DFT results

crystal & space group & method & result \\
\hline
ordered Sr$_{0.5}$Ca$_{3.5}$Mn$_3$TiO$_{12}$ & No. 38 & r²SCAN+U shifted to the HSE06 gap & calculated E$_{onset}$ − E$_g$ 0.32 eV; direct absorption onset at α = 10 μm⁻¹ 2.87 eV; direct absorption coefficient at 589 nm 0.00 per μm; η$_{max}$ of an ideal 0.5 μm thick solar cell (direct transitions only) 10.6 % \\
Fr$_2$LiInSb$_2$ & No. 72 & r²SCAN+rVV10 & Fr-site V$_{zz}$ -4.14 ×10²¹ V/m²; electric field gradient asymmetry η at the francium nucleus 0.84; Li-site V$_{zz}$ 0.07 ×10²¹ V/m²; electric field gradient asymmetry η at the lithium nucleus 0.92; absolute value of the nuclear quadrupole coupling constant of lithium 0.068 MHz; frequency of the uppermost Li NQR line 0.039 MHz \\
BiHfSbO6 & P-31c & r2SCAN & energy separation ΔE to the next valence band 1.07 eV \\
MgZn3 & Pmmn & r2SCAN & imaginary dielectric function ε$_2$ (interband only) at 3 eV 11; imaginary dielectric function ε$_2$ (interband only) at 5 eV 1.9 \\
Ta$_4$MnNi & No. 97 & r²SCAN with spin–orbit coupling & magneto-crystalline anisotropy energy density K$_{MCA}$ -7.75 MJ/m³; magnetocrystalline anisotropy energy -4.6 meV per magnetic atom; magnetization due to electron spin 0.17 T \\
α-Zn$_2$P$_2$O$_7$ & - & r2SCAN & average electron effective mass 0.45 m_e \\
BaCa2Pt & Cmcm & r2SCAN & absolute value of the nuclear quadrupole coupling constant of calcium 1.08 MHz; frequency of the uppermost Ca NQR line 0.230 MHz \\
MnRh$_6$SiAs$_3$ & No. 187 & r2SCAN & rigidity modulus 64.7 GPa; Young's modulus of elasticity 175 GPa; Poisson's ratio ν 0.36; density 9.49 g cm⁻³; bulk modulus under hydrostatic loading 202 GPa; A$_U$ 0.13 \\
SrFe$_2$PN & No. 63 & r2SCAN & d ln M/d ln V 0.77; bulk modulus under hydrostatic loading 107 GPa \\
V6ReOs & P4/mmm & r2SCAN & DOS at the Fermi level 0.65 per eV per atom \\
Mo2CoNi6 & C2/m & r2SCAN & absolute value of the nuclear quadrupole coupling constant of cobalt 28.0 MHz; frequency of the uppermost Co NQR line 6.00 MHz \\
RbSc3F10 & Pmma & r2SCAN & electron effective mass for density of states calculations 3.3 m_e; effective conduction band density of states (300 K) 1.5e+20 cm^-3; energy offset of the second conduction band from the first 0.03 eV; effective mass (holes) 5.1 m_e; hole DOS mass m$_{dh}$ 11 m_e; effective DOS N$_v$ (T = 300 K) 9e+20 cm^-3 \\
CaYMg2 & Fm-3m & r2SCAN & intensity reflection coefficient at 450 nm 52 %; intensity reflection coefficient at 550 nm 50 %; intensity reflection coefficient at 633 nm 50 %; intensity reflection coefficient at 650 nm 53 % \\
Ca$_4$Pd$_2$Pt & No. 166 & r2SCAN & intensity reflection coefficient at 450 nm 53 %; intensity reflection coefficient at 550 nm 60 %; intensity reflection coefficient at 633 nm 58 %; intensity reflection coefficient at 650 nm 57 % \\
Pd$_6$AuH$_3$ & No. 1 & r2SCAN & average net Bader charge per Pd atom 0.07 e; average net Bader charge per Au atom -0.19 e; average net Bader charge per H atom -0.09 e \\
W$_2$Mo & No. 164 & r2SCAN & formation energy from the elements 0.00 eV atom⁻¹ \\
CdIn2SnBr6 & P4mm & r²SCAN+rVV10 & Cd–Br nearest-neighbor distance 2.60 Å; Sn–Br nearest-neighbor distance 2.74 Å; In–Br nearest-neighbor distance 3.33 Å \\
elpasolite Cs$_2$NaCeBr$_6$ & - & r²SCAN+U & V/N 38.5 Å³ per atom \\
rock-salt PdH & - & r2SCAN & Pd–H nearest-neighbor distance 2.05 Å \\
Cs2PbAt2Cl2 & I4/mmm & r²SCAN+rVV10 & Pb–Cl nearest-neighbor distance 2.83 Å; Pb–At nearest-neighbor distance 3.27 Å; Cs–Cl nearest-neighbor distance 3.71 Å \\
Ta$_2$Ni$_9$Ga & No. 123 & r2SCAN & average net Bader charge per Ta atom 1.36 e; average net Bader charge per Ni atom -0.35 e; average net Bader charge per Ga atom 0.38 e \\
Ba4HfN4 & P-1 & HSE06 & calculated band-gap energy 1.82 eV \\
Mg2ScNb3N6 & C2/m & r2SCAN & C$_{46}$ 33.5 GPa \\
Sr$_5$Zn$_3$ & No. 140 & r2SCAN & V/N 36.0 Å³ per atom \\